Calculated properties

HSE06-D3(BJ)//r2SCAN+rVV10 gives the ligand transfer F* + BF2Cl → Cl* + BF3, which hands Cl to a top Li atom (originally bonded to 5 F) on LiF(100) (1.18 nm² cell) (remark: not checked against measurements) an energy of adsorption before the reaction step (negative if bound) of -1.02 eV, an energy change from the separated reactants to the products as adsorbed, desorption not included of 0.18 eV and an overall reaction energy for the lowest-energy surface structure found, separated reactants to separated products of -0.51 eV.
HSE06-D3(BJ)//r2SCAN+rVV10 with a CCSD(T) cluster correction gives the etch step (*Ge)(*Si)GeCl2 + Cl(g) → (*Ge)GeCl3 + *Si• (Cl• breaking the Ge-Si back bond, from the Ge side; once the site has reacted with 1 Cl2) on 2×1-reconstructed Si₀.₅Ge₀.₅(100) surface, one Cl per dimer atom (at a site where one Ge atom starts bonded to Cl at 2.18, Cl at 2.27, Si at 2.44, Ge at 2.53 Å, 1.22 nm² cell) (remark: not checked against measurements; includes the strain of a crowded layer; one random arrangement of the alloy; without the halogen atom's spin-orbit coupling) an energy of adsorption before the reaction step (negative if bound) of -0.12 eV.
rev-vdW-DF2//r2SCAN+rVV10 gives the reaction NH3 → NH2* + H* (dissociative adsorption) on bare GaAs(110) (1.35 nm² cell) (remark: not checked against measurements) an energy of adsorption before reaction, with negative values for bound states of -1.14 eV, a reaction energy relative to the separated reactants of 0.37 eV and a reaction energy relative to the separated reactants, product at the best site found of -0.04 eV.
RPBE//r2SCAN+rVV10 gives the reaction As(CH3)3(g) → As(CH3)2* + CH3* (dissociative adsorption; As(CH3)2 goes to the P atom and CH3 to the Ga atom) at two bonded surface atoms (bare Ga and bare P) on clean (110)-oriented GaP surface (simulation cell of area 1.25 nm²) (remark: not checked against measurements) an energy change on reactant adsorption (adsorbed minus separated) of -0.26 eV and a reaction energy relative to the separated reactants of -0.03 eV.
HSE06-D3(BJ)//r2SCAN+rVV10 gives the etch step (*O)3Si(CH3) + HF(g) → (*O)2SiF(CH3) + *OH (HF breaking the Si-O back bond) on α-cristobalite SiO₂(101) surface with 4.9 Si-CH₃ groups per nm² (in-plane cell area of 1.63 nm²) (remark: not checked against measurements) an energy change on adsorption of the intact reactant (negative if bound) of -0.38 eV, a reaction energy from separated reactants to product of 0.61 eV and a reaction energy at the most favourable site found (product relative to separated reactants) of -0.28 eV.
RPBE//r2SCAN+rVV10 gives the reaction C2H2(g) → C2H2* (addition to dangling bonds; one C atom bonds to each site) at two top atoms that face each other across a trough (bare Ge and bare Ge) on Ge(110) with H termination away from the reaction site (surface supercell of 1.36 nm²) (remark: not checked against measurements) an energy of adsorption before reaction, with negative values for bound states of 0.05 eV and a reaction energy relative to the separated reactants of -2.07 eV.
r2SCAN+rVV10 gives the reaction O-ZnCl* + H2O → O-Zn(OH)* + HCl (co-reactant's ligand exchange; following O-H* + ZnCl2 → O-ZnCl* + HCl; the grafted Zn is bonded to one O and one OH of the surface) on amorphous InGaZnO₄ with 6.9 × 10¹⁴ OH groups/cm² (simulation cell of area 1.16 nm²) (remark: not checked against measurements; one patch of a glass that a learned potential made) an energy change on reactant adsorption (adsorbed minus separated) of -1.15 eV, an energy of the separated products relative to the separated reactants of 1.33 eV and a ΔE_rxn (separated reactants → separated products, best site found) of 0.83 eV.
HSE06-D3(BJ)//r2SCAN+rVV10 predicts that the ligand transfer F* + SiCl3(CH3) → Cl* + SiFCl2(CH3), which hands Cl to a top Sn atom (originally bonded to 6 F) on SnF₄(001) surface (cell area 1.65 nm²) (remark: not checked against measurements) has an energy of adsorption before the reaction step (negative if bound) of -0.36 eV, a net reaction energy including product desorption, relative to the separated reactants of -0.85 eV, an energy change from the separated reactants to the products as adsorbed, desorption not included of -1.28 eV and a product desorption energy of 0.43 eV.